First-principles data

We ran r2SCAN on Ge substituting for Si in La5Si2Sb in Fmmm (1 in 8) and found that its density of states within about 0.4 eV of the Fermi energy is 1.092 states/eV per atom.

When L10 CuAu is calculated with WC, the density of states within about 0.2 eV of the Fermi energy is 0.293 states/eV per atom.

When a (010) film of Ag3O4 (about 9 Å thick, with S for the outermost O) is calculated with PBEsol, the work function Φ is 5.75 eV.

When MgCa₄Se₅ in R3̄m, no. 166 is calculated with vdW-DF2, the theoretical width of the largest electronic gap close to EF is 2.341 eV and the theoretical E_LUMO − E_HOMO is 2.341 eV.